Simulation summary

Q: What does dielectric-dependent range-separated hybrid r2SCAN give for Co_Mo point defect in suspended monolayer 2H-MoS₂?
A: The thermodynamically stable charge state with the Fermi level at mid-gap is 0.00 e, the most positive thermodynamically stable charge is 1 e and the stable charge state, min. is -2 e.

Q: What does r2SCAN+rVV10 give for interstitial N inside the layer in free-standing monolayer 2H-WS2?
A: The thermodynamically stable charge state with the Fermi level at mid-gap is 0.00 e.

Q: What does dielectric-dependent range-separated hybrid r2SCAN give for an adatom of Y on free-standing monolayer h-BN (remark: a further charge may be stable)?
A: The thermodynamically stable charge state with the Fermi level at mid-gap is 1 e, the most positive thermodynamically stable charge is 2 e and the stable charge state, min. is -1 e.

Task: estimate the dielectric-dependent range-separated hybrid r2SCAN result for F on Se's site beside a vacancy of Se across the layer in free-standing monolayer 2H-WSe2.
Answer: thermodynamically stable charge state with the Fermi level at mid-gap 0.00 e, most positive thermodynamically stable charge 1 e and stable charge state, min. -1 e

Q: What does dielectric-dependent range-separated hybrid r2SCAN give for P_Mo point defect in suspended monolayer 2H-MoTe₂?
A: The thermodynamically stable charge state with the Fermi level at mid-gap is 0.00 e, the most positive thermodynamically stable charge is 1 e and the stable charge state, min. is -1 e.

Q: What does dielectric-dependent range-separated hybrid r2SCAN give for free-standing Janus MoSSe ML (2H) containing Nb at one Mo site?
A: The thermodynamically stable charge state with the Fermi level at mid-gap is -1 e, the most positive thermodynamically stable charge is 1 e and the stable charge state, min. is -1 e.

Task: estimate the r2SCAN+rVV10 result for Pd adatom on free-standing monolayer InSe.
Answer: thermodynamically stable charge state with the Fermi level at mid-gap 0.00 e

Q: What does dielectric-dependent range-separated hybrid r2SCAN give for Mo on an outer site of N in free-standing monolayer MoSi2N4?
A: The thermodynamically stable charge state with the Fermi level at mid-gap is 0.00 e, the most positive thermodynamically stable charge is 0.00 e and the stable charge state, min. is -1 e.

Q: What does rev-vdW-DF2 give for Ta_Mo–H_ad complex in free-standing monolayer 2H-MoSe₂?
A: The thermodynamically stable charge state with the Fermi level at mid-gap is 0.00 e.

Task: estimate the HSE06 result for free-standing 1T-HfS₂ monolayer with W at the Hf site.
Answer: thermodynamically stable charge state with the Fermi level at mid-gap 0.00 e, most positive thermodynamically stable charge 2 e and stable charge state, min. -1 e

Q: What does HSE06 give for Co on Pd's site in free-standing monolayer PdSe2 (pentagonal)?
A: The thermodynamically stable charge state with the Fermi level at mid-gap is 0.00 e and the exclusively stable charge state is 0.00 e.

Q: What does dielectric-dependent range-separated hybrid r2SCAN give for free-standing 1T-ZrS₂ monolayer with Se at the S site (remark: a charge is only barely stable)?
A: The thermodynamically stable charge state with the Fermi level at mid-gap is 0.00 e, the most positive thermodynamically stable charge is 2 e and the stable charge state, min. is 0.00 e.

Task: estimate the HSE06 result for an adatom of F on free-standing monolayer GaSe.
Answer: thermodynamically stable charge state with the Fermi level at mid-gap 0.00 e, most positive thermodynamically stable charge 1 e and stable charge state, min. -1 e

Q: What does dielectric-dependent range-separated hybrid r2SCAN give for a vacancy on an outer site of S in free-standing monolayer TiS3?
A: The thermodynamically stable charge state with the Fermi level at mid-gap is 0.00 e and the exclusively stable charge state is 0.00 e.

Q: What does rev-vdW-DF2 give for Au on Pt's site beside a vacancy of Se in free-standing monolayer 1T-PtSe2?
A: The thermodynamically stable charge state with the Fermi level at mid-gap is 0.00 e.